DFT results

Sn4Cu4Hf3 (20-1) surface (space group C2/m, No. 12) by r2SCAN (remark: on (20−1), with the saddle 0.30 eV below the gas) -> barrier to splitting gaseous NH3 in r2SCAN 0.00 eV
Cu4Sc3Ge4 (110) surface (space group Immm, No. 71) by r2SCAN (remark: on (110), with the saddle 0.15 eV below the gas) -> barrier to splitting gaseous NH3 in r2SCAN 0.00 eV
Fe2LuSi2 (001) surface (space group I4/mmm, No. 139) by r2SCAN (remark: on (001), with the saddle 0.42 eV below the gas) -> barrier to splitting gaseous NH3 in r2SCAN 0.00 eV